Calculated properties

1. the gas-phase dissociative ionization e⁻ + GaH2(OtBu) → GaH(OtBu)⁺ + H + 2 e⁻: B2GP-PLYP-D3(BJ)//ωB97X-D3(BJ) (remark: not checked against measurements) thermochemical threshold at 0 K 9.94 eV
2. bare Ru(0001), surface Ru atom (bonded to 9 Ru, and to Cl of the adsorbate; level with the adsorbate-free surface's top heavy atom; one of 9 alike) beside the adsorbed product of the step MoCl3* → MoCl2* + Cl* (earlier: MoCl5 dissociates at its bond to Cl, then the fragment gives Cl to the face), coverage 0.99 per nm²: r2SCAN ΔSCF on r2SCAN+rVV10 geometries (remark: its lab check passed, but had no case like this; the product may have lower forms) Ru 3d5/2 core-electron binding energy (CEBE) from EF on a scale anchored to one measured line 279.73 eV, binding energy offset of the ruthenium 3d5/2 photoemission peak from the substrate's own peak -0.27 eV, initial-state component of the Ru 3d5/2 binding energy shift with respect to the substrate line -0.22 eV, relaxation contribution to the Ru 3d5/2 chemical shift with respect to the substrate peak -0.05 eV
3. splitting of chemisorbed SiF2 into adsorbed SiF and a fluorine adatom on Si-terminated NbSi2(10-12): harmonic transition-state theory on rev-vdW-DF2 (remark: this method missed its lab check on barriers) log10 of the forward rate constant in s⁻¹ at 200 °C 7.5, log10 of the forward rate constant in s⁻¹ at 300 °C 8.3, log10 of the forward rate constant in s⁻¹ at 400 °C 8.9, log10 of the reverse rate coefficient in s⁻¹ per surface site at 300 °C, for unit coverages of the reacting species 6.6, log10 of the reaction probability per incident gas molecule at 300 °C 0.0
4. hydroxylated α-Al2O3(0001) slab carrying 15.3 bridging OH groups per square nanometer of surface, C atom (in C8H8O2Ru; bonded to 2 H and 2 C; one of 2 alike) of the adsorbed product of the step Ru(chd)(CO)3 → Ru(chd)(CO)2* + CO (chd = 1,3-cyclohexadiene), θ = 0.73 nm⁻²: HSE06 ΔSCF on r2SCAN+rVV10 geometries (remark: not checked against measurements; the product may have lower forms) core-level C 1s binding-energy shift (relative to C bonded to 2 H and 2 C in gaseous Ru(chd)(CO)3) -1.36 eV
5. a bilayer of α-In2Se3 (fourfold side up) on α-In2Se3 (fourfold side down) midway between AbBcA BaCcB and AbBcA CbAaC stacking, sites lettered from the bottom, anions in capitals, doped by two symmetric gates, carriers at 300 K, atoms held fixed: rev-vdW-DF2 (remark: not checked against measurements) electronic free energy relative to AbBcA BaCcB stacking with 3×10¹³ electrons per cm² 23.58 meV per unit cell
6. layered hexagonal phase of GaN with a gadolinium cation fraction of 16.7%, constrained to stay flat, in-plane lattice fixed to that of wurtzite (0001) at +1% biaxial strain, one Ga40Gd8N48 special quasirandom structure: r2SCAN+rVV10 (remark: not checked against measurements) a-axis length 3.323 Å, c-axis lattice constant 5.077 Å
7. missing O atom near the interface of a Si4O5N2 film on Si(001), 3.4 Å from interface 2 in a-Si4O5N2, coordinated by 2 Si: hybrid DFT (HSE06) (remark: one site in one model; this method missed its lab check) effective correlation energy U_eff at charge state +1 -1.30 eV
8. In-Ga-Zn oxide (amorphous, 2:2:1 metal atomic ratio), O atom (bonded to 1 In, 1 Ga and 1 Zn at 1.82 to 2.08 Å), pristine, quenched model 5: HSE06 on r2SCAN geometries (remark: such values missed their lab check; a learned potential made the glass) oxygen-17 quadrupolar coupling C_Q 5.18 MHz
9. gas-phase dissociative ionization e⁻ + MeSO3H → CH3SO2 + OH⁺ + 2 e⁻, parent molecule: methanesulfonic acid: r2SCAN-D4//ωB97X-D3(BJ) (remark: not checked against measurements) thermochemical threshold at 0 K 16.53 eV
10. gaseous Sb(CF3)Cl2: PBE0-D3(BJ) Sb-L bond length (L bound through C) 2.233 Å, Sb-L bond length (L bound through Cl) 2.330 Å, intrinsic atomic orbital (IAO) charge of the central Sb atom 0.94 e, central-atom Sb charge from Bader charge analysis 1.47 e
11. bare Si(100)-p(2×2) buckled-dimer surface, etch step CCl4(g) → CCl (on 3 Si) + 3 Cl (each on 1 Si), with the surface's Si-Si parted (CCl4 breaking its C-Cl bond), surface unit cell of 1.18 nm²: HSE06-D3(BJ)//r2SCAN+rVV10 (remark: not checked against measurements) barrier height measured from the initial state of the reaction path 0.06 eV, ETS − E_separated reactants -0.38 eV, energy barrier for the back reaction 5.74 eV, maximum energy climb along the reaction path, from any state to a later one 0.06 eV
12. AlMe2Cl adsorbed on bare monoclinic HfO2(-111), undissociated, 0.76 molecules/nm²: HSE06-D3//r2SCAN+rVV10 (remark: not checked against measurements) E_ads (vs. ½ [AlMe2Cl]2) -2.37 eV
13. amorphous InGaZnO4 (cooled at 3 K/ps), O atom (bonded to 2 In and 1 Ga at 1.82 to 2.21 Å), defect-free, quenched sample 2: HSE06 on r2SCAN geometries (remark: such values missed their lab check; a learned potential made the glass) oxygen-17 quadrupolar coupling C_Q 4.97 MHz
14. O vacancy in the near-interface region of SiO2 on strained Si0.75Ge0.25(001) (matched to Si), 0.7 Å from interface 2 in a-SiO2, coordinated by 2 Si: hybrid DFT (HSE06) (remark: one site in one model) net magnetic moment (spin only) in charge state +1 1 μ_B, d(Si–Si), shortest across the vacancy in the +1 charge state 4.29 Å, maximum Hirshfeld spin moment on a single atom (Si), charge state +1 0.57 μ_B
15. reaction NH* → H* + N* on Si/Ti-terminated C54-TiSi2(131) (axes a < b < c): rev-vdW-DF2 (remark: not checked against measurements) reaction energy for separately adsorbed reactants and products 0.24 eV
16. NiSi2P3 in Imm2, r2SCAN structure, axes a < c < b: DFT (PBEsol) G/A (ballistic) across (001) 0.162 ×10¹⁵ S/m², G/A (ballistic) across (100) 0.319 ×10¹⁵ S/m², G/A (ballistic) across (010) 0.145 ×10¹⁵ S/m², G/A (ballistic) across (110) 0.312 ×10¹⁵ S/m², G/A (ballistic) across (101) 0.291 ×10¹⁵ S/m², G/A (ballistic) across (011) 0.159 ×10¹⁵ S/m²
17. gas-phase reaction BiF3 + NH3 → BiF2(NH2) + HF: r2SCAN-D4//PBE0-D3(BJ) (remark: not checked against measurements) reaction enthalpy change, ΔH_rxn (298 K) 63.6 kJ mol⁻¹
18. gas-phase reaction CH3CH(CH3)CHC(CH3)CH3 → CH3C(CH3)CHC(CH3)CH3 + H: a collision-limit estimate on ωB97M(2)//PBE0-D3(BJ) with Lindemann falloff (remark: not checked against measurements) upper-limit log10 k (k in s⁻¹) at 300 °C with 100 Pa of N2 as bath gas -15.7
19. gas-phase reaction AgCl(N2) → AgCl + N2: PBE0-D3(BJ) initial-state Ag-N bond length for the ligand that is lost 2.097 Å, total WMBO to the leaving ligand 0.28, relaxed force constant of the dissociating bond 84 N/m, Bader charge of the leaving ligand in the reactant 0.01 e, ΔE_elec for dissociation into unrelaxed fragments 57 kJ mol⁻¹
20. aluminum cluster (n = 3) on a bare TiN(100) substrate, lowest-energy structure found, unreacted with the surface: DFT (PBEsol) (remark: the same calculation in r2SCAN+rVV10 missed its lab check) Eb/n relative to isolated adatoms (positive = attractive) 0.49 eV, detachment energy of one atom to an isolated adatom 0.64 eV, E_f/atom, referenced to the bulk metal 0.51 eV, energy released per atom on forming the adsorbed cluster from free gas-phase atoms (positive if exothermic) 3.30 eV
21. zb-ZnO:Mg with Mg on 16.7% of cation sites, fully relaxed Zn40Mg8O48 supercell, one special quasi-random structure: DFT-LDA (remark: not checked against measurements) a-axis length 4.494 Å
22. BSG dielectric containing four boron atoms per 15 silicon atoms (represented by Si30B8O72), reaction B-O + NH3 → B-NH2 + H-O of one molecule with one B-O bond, lowest identified by screening such bonds: r2SCAN on r2SCAN+rVV10 geometries (remark: barely checked against measurements; the glass is a bond-switching model; probably about 0.2 eV too low, to judge by coupled cluster on molecules) ΔE‡ (relative to the separated gas molecule and glass) 0.52 eV
23. CH2CHNH2 on (010)-oriented NiSi with a mixed Ni/Si terminating layer (crystal axes chosen so that b < a < c): rev-vdW-DF2 minimum bond length from adsorbed-species carbon to surface silicon 1.94 Å, minimum bond length from adsorbed-species nitrogen to surface nickel 2.06 Å, length of the longest C-H bond within the adsorbed species 1.11 Å, length of the C–C bond in the adsorbed state 1.52 Å, d_C–N of the adsorbed species 1.49 Å, d_N–H of the adsorbed species 1.03 Å
24. fluorinated β-Ga2O3(010), with 11.6 F per nm², reaction Ga* + 3 F* + SiI4(g) → Ga vacancy + GaF2I(g) + SiFI3(g) at a top Ga atom (originally bonded to 3 F and 2 O), 1.37 nm² cell: rev-vdW-DF2//r2SCAN+rVV10 (remark: r2SCAN+rVV10 missed its lab check on which materials etch; the surface is metastable, as it has a lower form) total reaction energy per atom removed 2.85 eV
25. gaseous HfCl4(CO)⁺, doublet, cation of: carbonyltetrachlorohafnium: ωB97X-D3(BJ) zero-point energy 0.334 eV, lowest vibrational frequency in the harmonic approximation 45 cm-1, ω_max (harmonic) 2362 cm-1
26. δ-ZnCl2 cut to expose its (100) plane, reaction Zn* + 2 Cl* + PMe3(g) → Zn vacancy + ZnCl2(PMe3)(g) at a top Zn atom (originally bonded to 4 Cl), surface unit cell of 1.82 nm²: rev-vdW-DF2//r2SCAN+rVV10 (remark: not checked against measurements) total reaction energy per atom removed 1.25 eV
27. isolated neutral V–Ge diatomic system, lowest state found, impact parameter b = 0, vs. Ecm: scalar-relativistic r2SCAN (remark: not checked against measurements) distance of closest approach r0 at E = 300 eV 0.759 Å, distance of closest approach r0 at E = 1000 eV 0.532 Å, distance of closest approach r0 at E = 3000 eV 0.3739 Å
28. Co_3 cluster on a 1T-HfS2 monolayer, unreacted with the surface: r2SCAN+rVV10 (remark: this method missed its lab check; rests on an intact structure that is metastable against reacting with the surface) energy of the heaped or upright form less the flat-lying form 1.12 eV
29. amorphous Ga-Zn-O with Ga:Zn = 1:1, Ga atom (bonded to 4 O at 1.86 to 1.87 Å), pristine, quenched model 2: HSE06 on r2SCAN geometries (remark: such values missed their lab check; a learned potential made the glass) ⁷¹Ga quadrupole coupling constant (C_Q) -8.3 MHz
30. CH3C overlayer on CoSi(100) with both Co and Si exposed, 1.17 nm² surface supercell: RPBE//rev-vdW-DF2 (remark: not checked against measurements; the surface itself rearranges) average formation energy per adsorbate at a coverage of 8.5 nm⁻², relative to gas-phase CH4 and H2 3.29 eV, average formation energy per adsorbate at a coverage of 10.2 nm⁻², relative to gas-phase CH4 and H2 3.56 eV
31. wurtzite-phase AlN(0001) layer between two tantalum (110) contacts held at the same potential, 8 cation planes thick, bcc Ta strained to fit the film, abrupt single-domain model, at the interface that the polarization points away from: r2SCAN+rVV10 (remark: not checked against measurements) distance between the film's outermost cation plane and the first electrode plane 2.66 Å, corrugation of the electrode plane nearest the film 0.24 Å, net Bader charge on the half of the electrode adjacent to the interface 5.19 e/nm², average Bader charge of the film's outermost N atoms -2.24 e, maximum N–cation rumpling at the film's termination (positive for N outward) 0.72 Å
32. gas-phase dissociation TiCp(NH2)3⁺ (rearranged) → TiCp(NH2)2⁺ + NH2: ωB97M-V//ωB97X-D3(BJ) (remark: not checked against measurements) energy change on dissociation at 0 K 1.75 eV